First-principles data

DFT (r2SCAN) gives the Si vacancy-H complex in the near-interface region of SiO2 on polar faces of 4H-SiC (0.7 Å into the 4H-SiC from interface 1, the Si face, (0001), of 4H-SiC against SiO2) (remark: one site in one model; a metastable level in HSE06; includes a wider rearrangement of the stack; a broken-symmetry spin state; the same calculation in HSE06 missed its lab check) an ε(+1/0) − E_VBM, 4H-SiC of 0.29 eV.